According to r²SCAN, tetragonal MnNi₅ in #123 (remark: not the ground state) has an enthalpy of formation of -0.04 eV atom⁻¹.
According to rVV10, rhombohedral Sn₂TiS₃Se₃ in #146 (remark: without LO-TO splitting) has a maximum zone-center phonon frequency (no LO-TO splitting) of 321 cm-1.